First-principles data

compound	space group	system	functional	remark	result
hydroxylated α-cristobalite SiO₂(101) (single silanols, 4.9 OH/nm²)	-	band of the Si-O stretch of OH bonded to Si (mixed with the bend of OH bonded to Si; motion of the slab's own bonds; 5 modes per cell) at the reacting site before the step O-H* + BCl3 → O-BCl2* + HCl, computational cell 1.6 nm² in area	rev-vdW-DF2	-	avg. bond length (stretching bonds) 1.644 Å
cubic TiC	Fm3̄m	P bound to the Ti vacancy, 4-fold C-coordinated P, matrix C moved away from the lattice positions	RPBE on rescaled r²SCAN geometries	not checked against measurements; the lowest interstitial has a host atom off its site, which may take a high barrier to reach; in the undisturbed crystal it would dissolve less, bind to vacancies more strongly and perhaps move faster; the lone vacancy reconstructs, with host C displaced off the lattice sites	binding energy Eb between the vacancy and the P interstitial (zero-point vibrations omitted, positive if binding is favourable) 4.62 eV; Eb(P–vacancy) for interstitial P (positive = bound, incl. r²SCAN ZPE) 4.61 eV
Ru(10-10) with 6.5 Cl per nm² on its terrace	-	etch step *RuO3 + *Cl → RuO3Cl(g) (the Ru is an adatom, and takes Cl from the terrace), 0.92 nm² cell	rev-vdW-DF2//r²SCAN+rVV10	not checked against measurements; a higher saddle may lie on the way; its electronic state is in doubt; r2SCAN+rVV10's magnetism here may be an artefact; the open-shell product is less sure	Ea,overall (largest rise from any state to a later one, incl. desorption) 5.64 eV
C on N's site near the interface of Si3N4 on the polar faces of GaN	-	1.4 Å into the GaN from interface 1, the Ga face, (0001), of GaN against Si3N4	HSE06	one site in one model; this method missed its lab check	thermodynamic charge transition level ε(+1/0) referenced to the GaN valence band maximum 0.34 eV; thermodynamic charge transition level ε(0/-1) referenced to the GaN valence band maximum 1.02 eV
the reaction Ir(CH2CHCH2)3(g) → Ir(s) + 2 CH2CCH2(g) + 3/2 C2H2(g) + 2 H2(g)	-	-	optB88-vdW//rev-vdW-DF2	this method missed its lab check, putting depositions too far uphill	reaction energy (electronic) 5.25 eV; reaction free energy ΔG(T = 200 °C, pi = 1 bar for each gas) 1.24 eV; reaction free energy ΔG(T = 300 °C, pi = 1 bar for each gas) 0.54 eV; reaction free energy ΔG(T = 400 °C, pi = 1 bar for each gas) -0.15 eV
a-InGaZnO (In:Ga:Zn = 5:1:3)	-	Zn atom (bonded to 4 O; 3.91 Å from the defect) at an O vacancy (charge +2; the missing O was bonded to 1 In and 3 Zn; nearest metals Zn at 2.2 Å, In at 2.2 Å, Zn at 2.3 Å, Zn at 2.3 Å and In at 2.8 Å)	r2SCAN	not checked against measurements; a learned potential made the glass; without the cell's charged background, about 0.2 eV higher per unit of positive charge; with the core hole its sign may differ	Zn 1s XPS binding energy shift (initial-state approximation) referenced to the mean of all Zn sites in the defect-free film 0.38 eV; initial-state Zn 1s core-level binding energy shift relative to the same atom in the defect-free structure 0.35 eV
a-InGaZnO₄ obtained at a quenching rate of 3 K ps⁻¹	-	O atom (bonded to 2 In, 1 Ga and 1 Zn; to 2 In and 1 Ga without the defect; 3.23 Å from the defect) at an O vacancy (charge +2; the missing O was bonded to 2 In and 1 Ga; nearest metals In at 2.0 Å, Ga at 2.1 Å, Ga at 2.5 Å, In at 2.7 Å and Ga at 3.3 Å)	LAK on r²SCAN geometries	such values missed their lab check; a learned potential made the glass	oxygen-17 quadrupolar coupling C_Q -2.40 MHz
short-circuited W(110)/Hf₀.₅Zr₀.₅O₂(001)/W(110) capacitor with a polar Pca2_1 film	-	8 cation planes thick, ordered alloy, bcc W strained to fit the film, abrupt single-domain model, polarization counted from cubic fluorite, with 1/2 O removed and 1/2 F added for each outermost cation at its top interface, at the top electrode	PBEsol on r²SCAN+rVV10 geometries	the same calculation in r2SCAN+rVV10 missed its lab check; includes any change in the interface's bonding	ferroelectric modulation of the electron barrier height (polarisation away from minus towards the electrode) -0.54 eV